Computed values

At the DFT (r2SCAN) level, Sn2Nb2Zr3Si (Ima2, no. 46) shows a density of 7.56 g/cm3, an energy relative to the most stable decomposition products of 52 meV atom⁻¹, a crystal binding energy relative to isolated atoms of 5.74 eV/atom and a total density of states (TDOS) at EF of 0.58 per eV per atom.
At the r2SCAN+rVV10 level, NbO4SeF (P2_12_12_1, no. 19) shows a density of 4.29 g/cm3, an energy relative to the most stable decomposition products of -4 meV atom⁻¹ and a crystal binding energy relative to isolated atoms of 5.21 eV/atom.
According to vdW-DF3-opt2, Bi2GeTe4 (R-3m) has a density of 7.35 g/cm3 and an energy relative to the most stable decomposition products of 4 meV atom⁻¹. In the lab, it shows a density of 7.54 g/cm³ (hexagonal).
According to r2SCAN+rVV10, CoIr2S5 (P-1) has a density of 8.01 g/cm3, an energy relative to the most stable decomposition products of 73 meV atom⁻¹, a crystal binding energy relative to isolated atoms of 4.91 eV/atom and a total density of states (TDOS) at EF of 0.25 per eV per atom.